Task: estimate the r2SCAN+rVV10 result for Zn3AlAs3 (P63mc).
Answer: E<sub>form</sub> -0.3 eV/atom

Task: estimate the r2SCAN+U result for monoclinic FeScTaO<sub>5</sub> (#9).
Answer: E<sub>form</sub> -3.0 eV/atom